Relaxed structures from a DFT study of the reaction AsH3(g) + Cl* → AsH2* + HCl(g) (exchange with a surface group; the molecule's H atom bonds to the surface group's Cl atom, and the rest of the molecule stays on the surface) at a surface Ga atom at the trench's edge on otherwise clean GaAs(001)-β2(2×4)

They can include metastable forms and reference structures, such as a clean host or a free molecule. Learned potentials proposed many of the starting structures, and made any amorphous part.

A slab (As57ClGa44H28), relaxed in r2SCAN+rVV10 with the first 56 atoms held:
130
Lattice="15.9741 0 0 0 15.9741 0 0 0 25" pbc="T T F"
H 0.833 0 6
H 3.16 0 6
H 7.154 0 6
H 8.82 0 6
H 11.147 0 6
H 15.141 0 6
H 3.16 3.994 6
H 4.827 3.994 6
H 7.154 3.994 6
H 11.147 3.994 6
H 12.814 3.994 6
H 15.141 3.994 6
H 0.833 7.987 6
H 3.16 7.987 6
H 7.154 7.987 6
H 8.82 7.987 6
H 11.147 7.987 6
H 15.141 7.987 6
H 3.16 11.981 6
H 4.827 11.981 6
H 7.154 11.981 6
H 11.147 11.981 6
H 12.814 11.981 6
H 15.141 11.981 6
As 1.997 0 6.994
As 5.99 0 6.994
As 9.984 0 6.994
As 13.977 0 6.994
As 1.997 3.994 6.994
As 5.99 3.994 6.994
As 9.984 3.994 6.994
As 13.977 3.994 6.994
As 1.997 7.987 6.994
As 5.99 7.987 6.994
As 9.984 7.987 6.994
As 13.977 7.987 6.994
As 1.997 11.981 6.994
As 5.99 11.981 6.994
As 9.984 11.981 6.994
As 13.977 11.981 6.994
Ga 1.997 1.997 8.406
Ga 5.99 1.997 8.406
Ga 9.984 1.997 8.406
Ga 13.977 1.997 8.406
Ga 1.997 5.99 8.406
Ga 5.99 5.99 8.406
Ga 9.984 5.99 8.406
Ga 13.977 5.99 8.406
Ga 1.997 9.984 8.406
Ga 5.99 9.984 8.406
Ga 9.984 9.984 8.406
Ga 13.977 9.984 8.406
Ga 1.997 13.977 8.406
Ga 5.99 13.977 8.406
Ga 9.984 13.977 8.406
Ga 13.977 13.977 8.406
As 4.012 2.002 9.808
As 11.973 1.965 9.763
As 0.048 2.072 9.756
As 8.001 2.078 9.807
As 8.001 5.902 9.804
As 4.014 5.976 9.81
As 4.013 9.998 9.807
As 8.007 10.047 9.816
As 11.974 9.953 9.759
As 0.047 10.066 9.758
As 8.006 13.907 9.815
As 4.015 13.967 9.81
As 12.048 5.996 9.91
As 15.958 5.96 9.893
As 15.955 13.941 9.897
As 12.047 13.981 9.903
Ga 8.071 0.013 11.097
Ga 4.07 7.989 11.146
Ga 8.085 7.961 11.088
Ga 12.31 0.071 11.238
Ga 15.789 0.104 11.163
Ga 12.319 8.074 11.243
Ga 15.77 8.098 11.16
Ga 4.081 15.972 11.162
Ga 12.156 3.888 11.289
Ga 15.923 3.927 11.329
Ga 4.092 3.986 11.283
Ga 8.056 3.994 11.349
Ga 12.207 11.881 11.265
Ga 15.914 11.911 11.346
Ga 4.099 11.981 11.286
Ga 8.055 11.976 11.343
As 10.151 0.014 12.448
As 1.942 8.005 12.443
As 10.158 7.966 12.439
As 1.95 0.01 12.451
As 6.087 -0.001 12.473
As 6.086 7.994 12.455
As 10.052 3.96 12.735
As 14.074 0.749 12.804
As 14.045 3.288 12.782
As 2.08 3.982 12.758
As 6.054 3.96 12.833
As 14.076 8.728 12.825
As 14.036 11.266 12.812
As 2.087 11.982 12.759
As 6.063 11.985 12.843
As 10.09 11.983 12.774
Ga 2.67 1.847 13.828
Ga 2.623 6.137 13.794
Ga 2.667 9.845 13.814
Ga 9.515 9.841 13.796
Ga 2.668 14.127 13.806
Ga 9.463 14.127 13.807
Ga 9.706 1.851 13.975
Ga 10.066 6.078 13.987
Ga 5.918 6.155 14.026
Ga 6.074 1.772 14.131
Ga 6.054 9.789 14.092
Ga 6.074 14.181 14.111
As 8.026 6.826 15.206
H 13.042 2.65 15.344
Cl 11.772 5.975 15.359
As 4.109 1.247 15.621
As 8.004 1.26 15.611
As 11.717 2 15.628
As 4.076 6.728 15.6
As 4.118 9.237 15.606
As 8.032 9.279 15.596
As 4.114 14.712 15.606
As 8.025 14.722 15.618
H 12.176 0.729 16.284
H 8.065 6.356 16.64
H 11.32 2.753 16.864

A slab (As57ClGa44H28), relaxed in r2SCAN+rVV10 with the first 56 atoms held:
130
Lattice="15.9741 0 0 0 15.9741 0 0 0 25" pbc="T T F"
H 0.833 0 6
H 3.16 0 6
H 7.154 0 6
H 8.82 0 6
H 11.147 0 6
H 15.141 0 6
H 3.16 3.994 6
H 4.827 3.994 6
H 7.154 3.994 6
H 11.147 3.994 6
H 12.814 3.994 6
H 15.141 3.994 6
H 0.833 7.987 6
H 3.16 7.987 6
H 7.154 7.987 6
H 8.82 7.987 6
H 11.147 7.987 6
H 15.141 7.987 6
H 3.16 11.981 6
H 4.827 11.981 6
H 7.154 11.981 6
H 11.147 11.981 6
H 12.814 11.981 6
H 15.141 11.981 6
As 1.997 0 6.994
As 5.99 0 6.994
As 9.984 0 6.994
As 13.977 0 6.994
As 1.997 3.994 6.994
As 5.99 3.994 6.994
As 9.984 3.994 6.994
As 13.977 3.994 6.994
As 1.997 7.987 6.994
As 5.99 7.987 6.994
As 9.984 7.987 6.994
As 13.977 7.987 6.994
As 1.997 11.981 6.994
As 5.99 11.981 6.994
As 9.984 11.981 6.994
As 13.977 11.981 6.994
Ga 1.997 1.997 8.406
Ga 5.99 1.997 8.406
Ga 9.984 1.997 8.406
Ga 13.977 1.997 8.406
Ga 1.997 5.99 8.406
Ga 5.99 5.99 8.406
Ga 9.984 5.99 8.406
Ga 13.977 5.99 8.406
Ga 1.997 9.984 8.406
Ga 5.99 9.984 8.406
Ga 9.984 9.984 8.406
Ga 13.977 9.984 8.406
Ga 1.997 13.977 8.406
Ga 5.99 13.977 8.406
Ga 9.984 13.977 8.406
Ga 13.977 13.977 8.406
As 4.013 2.004 9.806
As 11.973 1.959 9.763
As 0.047 2.079 9.755
As 8.004 2.084 9.809
As 8.001 5.902 9.805
As 4.013 5.977 9.808
As 11.975 9.95 9.758
As 4.013 10 9.804
As 0.048 10.061 9.757
As 8.006 10.051 9.813
As 8.007 13.912 9.815
As 4.014 13.966 9.809
As 12.048 5.99 9.912
As 15.954 5.954 9.896
As 15.958 13.933 9.891
As 12.048 13.976 9.901
Ga 8.08 0.019 11.097
Ga 15.798 0.099 11.142
Ga 4.067 7.991 11.141
Ga 8.077 7.965 11.082
Ga 12.312 0.063 11.234
Ga 12.317 8.071 11.242
Ga 15.767 8.093 11.16
Ga 4.086 15.972 11.156
Ga 12.159 3.878 11.292
Ga 15.912 3.922 11.345
Ga 4.091 3.988 11.283
Ga 12.208 11.875 11.264
Ga 15.913 11.906 11.346
Ga 4.098 11.983 11.286
Ga 8.053 11.98 11.34
Ga 8.058 4 11.357
As 1.954 0.009 12.443
As 1.941 8.007 12.441
As 6.078 7.995 12.45
As 10.149 7.976 12.43
As 6.091 0.001 12.466
As 10.156 0.023 12.453
As 10.056 3.968 12.746
As 14.092 0.721 12.789
As 14.033 3.261 12.803
As 2.079 3.984 12.759
As 6.052 3.963 12.835
As 14.074 8.721 12.826
As 14.035 11.26 12.812
As 2.086 11.982 12.755
As 6.062 11.986 12.84
As 10.088 11.987 12.771
Ga 2.669 1.845 13.824
Ga 2.62 6.142 13.796
Ga 2.665 9.846 13.813
Ga 9.511 9.846 13.793
Ga 2.665 14.13 13.803
Ga 9.463 14.132 13.803
Ga 9.709 1.857 13.986
Ga 10.061 6.098 13.983
Ga 5.912 6.159 14.023
Ga 6.068 1.772 14.127
Ga 6.046 9.79 14.084
Ga 6.069 14.185 14.104
As 8.018 6.834 15.202
Cl 11.769 6.1 15.363
H 12.914 1.067 15.606
As 4.107 1.245 15.619
As 7.994 1.265 15.611
As 11.756 2.022 15.617
As 4.076 6.733 15.6
As 4.116 9.243 15.607
As 8.022 9.285 15.591
As 4.114 14.71 15.604
As 8.02 14.727 15.614
H 12.493 3.321 15.721
H 8.056 6.363 16.635
H 11.326 1.866 17.05

A slab (As57Ga44H27), relaxed in r2SCAN+rVV10 with the first 56 atoms held:
128
Lattice="15.9741 0 0 0 15.9741 0 0 0 25" pbc="T T F"
H 0.833 0 6
H 3.16 0 6
H 7.154 0 6
H 8.82 0 6
H 11.147 0 6
H 15.141 0 6
H 3.16 3.994 6
H 4.827 3.994 6
H 7.154 3.994 6
H 11.147 3.994 6
H 12.814 3.994 6
H 15.141 3.994 6
H 0.833 7.987 6
H 3.16 7.987 6
H 7.154 7.987 6
H 8.82 7.987 6
H 11.147 7.987 6
H 15.141 7.987 6
H 3.16 11.981 6
H 4.827 11.981 6
H 7.154 11.981 6
H 11.147 11.981 6
H 12.814 11.981 6
H 15.141 11.981 6
As 1.997 0 6.994
As 5.99 0 6.994
As 9.984 0 6.994
As 13.977 0 6.994
As 1.997 3.994 6.994
As 5.99 3.994 6.994
As 9.984 3.994 6.994
As 13.977 3.994 6.994
As 1.997 7.987 6.994
As 5.99 7.987 6.994
As 9.984 7.987 6.994
As 13.977 7.987 6.994
As 1.997 11.981 6.994
As 5.99 11.981 6.994
As 9.984 11.981 6.994
As 13.977 11.981 6.994
Ga 1.997 1.997 8.406
Ga 5.99 1.997 8.406
Ga 9.984 1.997 8.406
Ga 13.977 1.997 8.406
Ga 1.997 5.99 8.406
Ga 5.99 5.99 8.406
Ga 9.984 5.99 8.406
Ga 13.977 5.99 8.406
Ga 1.997 9.984 8.406
Ga 5.99 9.984 8.406
Ga 9.984 9.984 8.406
Ga 13.977 9.984 8.406
Ga 1.997 13.977 8.406
Ga 5.99 13.977 8.406
Ga 9.984 13.977 8.406
Ga 13.977 13.977 8.406
As 4.012 2.004 9.807
As 11.973 1.964 9.759
As 0.047 2.079 9.759
As 8.003 2.084 9.809
As 8.003 5.905 9.803
As 4.014 5.979 9.81
As 11.973 9.95 9.759
As 4.013 10 9.806
As 8.006 10.044 9.813
As 0.048 10.067 9.757
As 8.004 13.894 9.808
As 4.015 13.969 9.811
As 12.048 5.992 9.914
As 15.956 5.954 9.897
As 15.957 13.945 9.896
As 12.048 13.981 9.901
Ga 8.058 0.003 11.07
Ga 4.069 7.992 11.147
Ga 8.088 7.961 11.093
Ga 4.077 0.001 11.162
Ga 12.333 0.075 11.228
Ga 15.781 0.109 11.161
Ga 15.769 8.096 11.157
Ga 12.166 3.877 11.29
Ga 15.902 3.923 11.349
Ga 4.09 3.988 11.281
Ga 12.3 8.074 11.252
Ga 12.21 11.88 11.26
Ga 15.916 11.915 11.344
Ga 4.099 11.983 11.287
Ga 8.056 11.969 11.342
Ga 8.072 4.006 11.356
As 1.94 8.007 12.445
As 10.151 15.965 12.417
As 1.949 0.015 12.453
As 6.09 0.001 12.466
As 10.145 7.939 12.452
As 6.084 7.997 12.452
As 14.075 0.734 12.818
As 14.027 3.271 12.815
As 2.08 3.986 12.76
As 6.059 3.971 12.828
As 10.075 3.989 12.766
As 14.075 8.737 12.817
As 14.037 11.273 12.809
As 2.088 11.985 12.76
As 6.065 11.986 12.841
As 10.092 11.976 12.767
Ga 9.5 1.85 13.798
Ga 2.683 1.852 13.826
Ga 2.629 6.14 13.796
Ga 2.669 9.847 13.814
Ga 9.518 9.832 13.79
Ga 2.673 14.134 13.805
Ga 9.471 14.118 13.8
Ga 5.93 6.165 14.029
Ga 6.085 1.784 14.115
Ga 10.164 6.103 14.095
Ga 6.056 9.79 14.091
Ga 6.08 14.183 14.105
H 13.007 6.227 14.469
As 8.04 6.824 15.205
As 4.137 1.248 15.616
As 8.049 1.254 15.603
As 12.044 6.038 15.631
As 4.083 6.732 15.601
As 4.121 9.242 15.607
As 8.033 9.279 15.592
As 4.128 14.714 15.603
As 8.034 14.716 15.609
H 11.941 7.543 15.838
H 8.014 6.378 16.648
